{"compound": "fluorinated wurtzite ZnO(10-10) slab, 11.9 F per nm²", "system": "surface Zn atom (bonded to 3 O and 2 F; 1.4 Å below the adsorbate-free surface's top heavy atom) beside intact adsorbed EtSH, θ = 0.75 nm⁻²", "method": "r²SCAN on r²SCAN+rVV10 geometries", "remark": "the surface is metastable, as it has a lower form; a bond of the surface opens", "ground-state q_Bader(Zn) [e]": 1.41, "Bader charge on core-ionised Zn, counting the hole's positive charge [e]": 2.00}
{"compound": "zinc-blende ZnS", "space_group": "F-43m", "system": "Pb on Zn's site, charge 0, atom: Zn with 4 S at 2.33 to 2.34 Å, 5.4 Å from the defect", "method": "DFT-r2SCAN", "Zn Bader charge q (ground state) [e]": 0.94, "Δq_Bader(Zn) relative to the pristine bulk [e]": 0.00}